Computed values

## gas-phase ion-pair formation e⁻ + Ru(EtCp)Me(CO)2 → RuMe(CO)2⁺ + EtCp⁻ + e⁻
ωB97M-V//ωB97X-D3(BJ) results
remark: not checked against measurements
reaction threshold energy from thermochemistry at 0 K: 9.68 eV

## Al [Fm3̄m], γ-line for a rigid shift of 1/2[110] on the (001) plane
PBEsol on r2SCAN geometries results
remark: not checked against measurements
γus (normal relaxation only): 395 mJ/m²

## a-In-Zn-O (cation ratio In:Zn = 1:2), O atom (bonded to 3 In and 1 Zn; 2.84 Å from the defect) at an O vacancy holding one H (charge +1; as H on metal; the missing O was bonded to 3 In and 1 Zn; nearest metals Zn at 2.1 Å, In at 2.1 Å, In at 2.6 Å, In at 3.1 Å and In at 3.2 Å)
r2SCAN results
remark: not checked against measurements; a learned potential made the glass; without the cell's charged background, about 0.2 eV higher per unit of positive charge; with the core hole its sign may differ
O 1s BE shift (initial state only) vs. mean O BE of the defect-free film: 0.22 eV
ΔEB(O 1s, initial state) with respect to the same site in the defect-free cell: 0.05 eV

## interstitial N₂ molecule in 1:3:2 amorphous In-Ga-Zn oxide (ratio In:Ga:Zn), Fermi level at the conduction band minimum, against N2 gas
HSE06 results
remark: a learned potential made the glass; not checked against measurements; without dispersion
standard deviation σ of ΔEf(q = 0) over sites adjoining voids: 0.33 eV

## initially bare cubic TaN(100), after adsorbing 5.2 Cl per nm², 0.77 nm² cell
r2SCAN+rVV10 results
remark: r2SCAN+rVV10's magnetism here may be an artefact; the starting surface has a lower form
Bader charge state (average net charge) of newly added Cl attached to 1 Ta: -0.60 e
d_Cl-Ta (avg.), added Cl bound to 1 Ta: 2.349 Å

## the gas-phase reaction Sn(hmds)2 + H2O → Sn(hmds)(OH) + SiMe3(NHSiMe3), hmds: bis(trimethylsilyl)amido
transition-state theory on PBE0-D3(BJ) results
remark: not checked against measurements; the reactants first form a complex; the barrier from the reactants' complex may be much higher
common logarithm of the pseudo-unimolecular rate constant in s⁻¹ at 200 °C with the co-reactant at 100 Pa: 3.6
common logarithm of the pseudo-unimolecular rate constant in s⁻¹ at 300 °C with the co-reactant at 100 Pa: 3.3
common logarithm of the pseudo-unimolecular rate constant in s⁻¹ at 400 °C with the co-reactant at 100 Pa: 3.0

## clean α-Al₂O₃(0001) surface, ordered monolayer of the phosphonic acid C11H25O3P (R-PO(OH)2 → RPO3H* + H*, R = undecyl, H* on a surface anion), 5.11 molecules per nm², 1 per cell
r2SCAN+rVV10 on rev-vdW-DF2 geometries results
remark: this kind of calculation missed its lab check; such changes were mostly too negative; protons moved, so the layer isn't quite the equation's product; includes a rearrangement of the surface
ΔΦ (vacuum level shift, no band bending): 0.00 eV

## Si-I, Sc in an interstitial position, charge +1, spin 1, about C3v symmetry, nucleus: Si with 4 Si at 2.31 to 2.44 Å and 1 Sc at 2.55 Å, 2.55 Å from the atom with the most spin
HSE06 results
remark: the ground state is unsure; the isotropic part lacks core polarization
²⁹Si principal hyperfine coupling constant (smallest in magnitude): 5.91 MHz
median-magnitude eigenvalue of A(²⁹Si): 5.91 MHz
silicon-29 hyperfine interaction along the principal axis of strongest coupling: 6.44 MHz

## gas-phase dissociative electron attachment e⁻ + InCl2(NMe2) → InCl(NMe2) + Cl⁻
B2GP-PLYP-D3(BJ)//ωB97X-D3(BJ) results
remark: not checked against measurements
reaction threshold energy from thermochemistry at 0 K: 0.12 eV

## isolated system of one neutral carbon atom and one neutral scandium atom, lowest electronic state found, classical scattering by the repulsive part of the potential, by centre-of-mass energy
scalar-relativistic CCSD(T) results
remark: not checked against measurements
cross section for momentum transfer at an energy of 100 eV: 1.93 Å²
cross section for momentum transfer at an energy of 300 eV: 1.11 Å²
cross section for momentum transfer at an energy of 1000 eV: 0.469 Å²
cross section for momentum transfer at an energy of 3000 eV: 0.184 Å²

## gaseous SiMe2F⁺, singlet, cation of: fluorodimethylsilicon
ωB97X-D3(BJ) results
ZPE: 2.075 eV

## SiI₂OC(CH₃)(CHC(CH₃)(O))(a) → SiIOC(CH₃)(CHC(CH₃)(O))(a) + I(a) on CoSi₂ (111) with Si termination
optB88-vdW//rev-vdW-DF2 results
remark: the same calculation in rev-vdW-DF2 missed its lab check
activation energy (Ea) relative to the adsorbed reactant state: 0.05 eV

## amorphous InGaZnO₄ (a-InGaZnO₄), Zn atom (bonded to 4 O; 3.91 Å from the defect) at an O vacancy holding one H (charge +1; as H on metal; the missing O was bonded to 1 In, 1 Ga and 1 Zn; nearest metals In at 1.9 Å, Ga at 2.3 Å, Zn at 2.4 Å, In at 2.8 Å and In at 3.4 Å)
r2SCAN results
remark: such values missed their lab check; a learned potential made the glass
C_Q (e²qQ/h) of ⁶⁷Zn: -14.6 MHz
quadrupole asymmetry parameter η: 0.81

## the reaction Al(N(CH3)2)2F* → Al(N(CH3)2)2* + F* on Al-terminated RuAl(100)
harmonic transition-state theory on rev-vdW-DF2 results
remark: this method missed its lab check on barriers
decadic logarithm of the forward rate coefficient in s⁻¹ at 200 °C: 1.0
decadic logarithm of the forward rate coefficient in s⁻¹ at 300 °C: 3.2
decadic logarithm of the forward rate coefficient in s⁻¹ at 400 °C: 4.7
log10(k_rev/s⁻¹) at 300 °C, per site at unit coverages: 9.9
base-10 logarithm of the reactive sticking coefficient at 300 °C: 0.0

## amorphous In-Zn oxide (In:Zn = 5:1), O atom (bonded to 4 In and 1 Zn at 2.21 to 2.38 Å), defect-free, quenched sample 1
HSE06 on r2SCAN geometries results
remark: such values missed their lab check; a learned potential made the glass
oxygen-17 quadrupolar coupling C_Q: 1.44 MHz

## NiSi [Pnma], freestanding NW (wire axis ∥ [100], D = 1.19 nm), 48 atoms per repeat, as Ni24Si24
r2SCAN results
Fermi-level DOS per atom: 0.431 states/(eV atom)

## 3C-SiC [F-43m], As on Si's site, charge +1
r2SCAN results
off-centre shift of arsenic relative to the lattice site: 0.00 Å

## a free-standing (011) film of 8 cation layers cut from polar orthorhombic (Pca21) Hf0.5Zr0.5O2, polar axis c, Hf and Zr in alternate planes, with 2 × (F⁻ added on the positive face and O replaced by F on the negative face) per 37 Å² cell, faces named by its polarization as cut
r2SCAN+rVV10 results
remark: not checked against measurements; the film left that phase as it relaxed, and what it became depends on the search
distance between cation planes 1 and 2, counting from the positively polarised side: 1.518 Å
distance between cation planes 2 and 3, counting from the positively polarised side: 1.855 Å
distance between cation planes 3 and 4, counting from the positively polarised side: 1.703 Å
distance between cation planes 4 and 5, counting from the positively polarised side: 1.712 Å
distance between cation planes 5 and 6, counting from the positively polarised side: 1.703 Å
distance between cation planes 6 and 7, counting from the positively polarised side: 1.854 Å

## amorphous SiBCN with 8 at.% H (Si₂₈B₂₄N₅₄C₈H₁₀ model), one HF molecule, at one cell's lowest site, centred 1.91 Å from the nearest atom of the undisturbed glass, closest contact H to N 1.51 Å
rev-vdW-DF2 on r2SCAN+rVV10 geometries results
remark: not checked against measurements; the glass is a bond-switching model; for the intact gas, which may also react with the glass
E(host + dissolved gas) − E(host) − E(free gas): -0.70 eV

## shorted PbTiO₃ FeCAP (P4mm phase, (001) orientation) with SrO-terminated SrRuO₃(001) on both sides, 17 cation planes thick, ending in TiO2, cubic perovskite SrRuO3 strained to fit the film, abrupt single-domain model, at the interface that the polarization points toward
r2SCAN+rVV10 results
remark: not checked against measurements
areal number density of film Ti to electrode Sr contacts: 26.6 per nm²
d_min(Ti_film–Sr_electrode): 3.41 Å
⟨d⟩ of Ti(film)–Sr(electrode) contacts: 3.41 Å
areal number density of film Pb to electrode Sr contacts: 6.6 per nm²
d_min(Pb_film–Sr_electrode): 3.98 Å
⟨d⟩ of Pb(film)–Sr(electrode) contacts: 3.98 Å

## α-Ge, Fe in an interstitial position, in its lowest form at each charge
HSE06 results
formation enthalpy change ΔHf of the defect (q = +1, EF = E_VBM) at -1.5% hydrostatic volumetric strain: 65 meV
formation enthalpy change ΔHf of the defect (q = +1, EF = E_VBM) at +1.5% hydrostatic volumetric strain: -62 meV
strain-induced change in formation energy of the defect in charge state +1 with the Fermi level at the valence band maximum, most favourable orientation, (001) biaxial strain of -2%: 212 meV
strain-induced change in formation energy of the defect in charge state +1 with the Fermi level at the valence band maximum, most favourable orientation, (001) biaxial strain of +2%: 64 meV
change in defect formation energy at -1% strain under uniaxial stress along [110] for charge state +1, most favorable orientation, Fermi level at the VBM: 91 meV
change in defect formation energy at +1% strain under uniaxial stress along [110] for charge state +1, most favorable orientation, Fermi level at the VBM: 12 meV

## Ca₄In₂N [I4₁/amd], r2SCAN structure
PBEsol + Boltzmann transport with a constant relaxation time results
remark: the same calculation in r2SCAN missed its lab check on Hall coefficients for a constant mean free path; so anisotropic that a polycrystal's value can lie far from the mean
normal Hall coefficient at 295 K (low field along a, negative for n-type conduction): 14.9 ×10⁻¹⁰ m³/C
ordinary Hall resistivity per unit field ρH/B at 295 K for weak B along c (negative for electron-like conduction): 2.91 ×10⁻¹⁰ m³/C
orientation-averaged normal Hall coefficient at 295 K (low field, negative for n-type conduction): 10.9 ×10⁻¹⁰ m³/C

## SiH₃SiH₂SiH₂* → SiH₃SiH₂* + SiH₂* over Ni-terminated δ-Ni₂Si (100) (b < a < c)
harmonic transition-state theory on r2SCAN+rVV10//rev-vdW-DF2 results
remark: the same calculation in rev-vdW-DF2 missed its lab check on barriers; a bond is so stretched that an adsorbate may be little more than its pieces; only an estimate, as no saddle converged
log10(k_rev/s⁻¹) at 300 °C, per site at unit coverages: 5.0

## Al(CH₃)* → Al* + CH₃* on Mo(110)
optB88-vdW//rev-vdW-DF2 results
remark: the same calculation in rev-vdW-DF2 missed its lab check; the saddle is mainly another motion than the bond's breaking
activation energy (Ea) relative to the adsorbed reactant state: 0.72 eV